DFT results

* wurtzite-type ZnO with lithium substituted on 8.33% and aluminum on 8.33% of the cation sites, fully relaxed, single Zn₄₀Li₄Al₄O₄₈ SQS, single domain: HSE06 (remark: not checked against measurements) stiffness tensor element c11 199 GPa, stiffness tensor element c12 107 GPa, stiffness tensor element c13 90 GPa, stiffness tensor element c33 188 GPa, stiffness tensor element c44 43 GPa
* amorphous indium gallium zinc oxide with an atomic ratio of In:Ga:Zn = 10:1:1, In atom (bonded to 6 O; 3.73 Å from the defect) at an O vacancy holding one H (charge +1; as H on metal; the missing O was bonded to 4 In; nearest metals In at 2.1 Å, In at 2.2 Å, In at 2.3 Å, In at 2.6 Å and In at 3.5 Å): r2SCAN (remark: not checked against measurements; a learned potential made the glass; without the cell's charged background, about 0.2 eV higher per unit of positive charge; with the core hole its sign may differ) initial-state In 1s core-level binding energy shift relative to the In average in the defect-free film 0.18 eV, initial-state ΔBE(In 1s) vs. the same atom without the defect 0.00 eV